Calculated properties

compound	space group	method	remark	orientationally averaged effective hole mass (harmonic average) [m_e]
Ga4Se3S3	P1	GLLB-SC	doubtful	0.519